1. carbon dioxide (CO2) [#60]: r²SCAN+D3(BJ) energy relative to the Pa-3 structure 13.35 meV/atom